First-principles data

BaBi2ZrO6 (R3) / MACE-MPA-0+D3(BJ) (machine-learned potential) (remark: without LO-TO splitting) / ω_max(Γ) 569 cm⁻¹